DFT results

With HSE, we obtain for Ga6S2OSe6 (No. 44) a computed E_gap of 2.74 eV.
With rVV10, we obtain for Rb2LiBiF6 (Fm-3m) a computed E_gap of 4.86 eV.
With TPSS, we obtain for Co6TiGe6 (No. 191) (-0.75% axial strain in the [0001] direction) a computed E_gap of 0.00 eV.
Calculations on PX-phase TiPbO3 (-2.4% axial strain in the [001] direction) with r²SCAN yield a computed E_gap of 2.75 eV.
Calculations on C10H8ClP3 (No. 2) with DSH yield a computed E_gap of 3.83 eV.
With sX-LDA, we obtain for HgSrBaGe (No. 216) a computed E_gap of 0.00 eV.
With HSE, we obtain for V5Pd (C2/m) a computed E_gap of 0.00 eV.
Calculations on SnSiN2 (No. 46) (external pressure of 20 GPa) with HSE yield a computed E_gap of 0.21 eV.